Formula & Space group & Method & Remark & Energy of mixing from La2O2Te and La2S2Te in the I4/mmm structure [meV/atom] \\
\hline
La4S3OTe2 & C222, #21 & DFT (PBEsol) & doubtful: the cell and its end members may not have kept one structure & 84.39 \\